Computed values

According to r²SCAN, O₇Sc₃Ta (Cmcm) has an elastic stiffness constant C11 of 282 GPa, an elastic stiffness constant C12 of 98.9 GPa, an elastic stiffness constant C13 of 148 GPa, an elastic stiffness constant C22 of 363 GPa, an elastic stiffness constant C23 of 111 GPa and an elastic stiffness constant C33 of 333 GPa.
According to r2SCAN+rVV10, Mo₂RuTe₄ (P-1) has a formation enthalpy of -0.4 eV per atom.
At the r²SCAN level, PuRuSb (P-62m) shows a mean Bader basin volume V_Bader of Pu of 20.3 Å3, a mean Bader basin volume V_Bader of Ru of 20.3 Å3 and a mean Bader basin volume V_Bader of Sb of 22.9 Å3.
At the r²SCAN level, Ti2Pd2Cu3 (C2/m) shows a reflectance at 450 nm of 51 %, a reflectance at 550 nm of 50 %, a reflectance at 633 nm of 51 % and a reflectance at 650 nm of 51 %.
According to HSE06, Sr5Ge2Te2 (Cmce) has a calculated minimum direct energy gap of 1.37 eV, a calculated band-gap energy (incl. SOC) of 1.34 eV and a calculated direct band gap with SOC of 1.37 eV.
At the r2SCAN+rVV10 level, Br₂Cl₂PdRb₂ (Pmm2) shows a number of electrons in occupied 4p states per Rb atom of 6.0, a rubidium 4p band centre (filled states only, valence band top at zero) of -9.34 eV, a number of electrons in occupied 4d states per Pd atom of 8.8, a palladium 4d band centre (filled states only, valence band top at zero) of -1.42 eV, a number of electrons in occupied 4p states per Br atom of 5.5 and a bromine 4p band centre (filled states only, valence band top at zero) of -1.71 eV.
At the r²SCAN level, AgIrY₄ (F-43m) shows an imaginary part of the dielectric constant due to interband transitions at 3 eV of 11 and an imaginary part of the dielectric constant due to interband transitions at 5 eV of 5.6.
According to r2SCAN+U, WO(PO4) (C2/c) has a formation enthalpy of -2.3 eV per atom.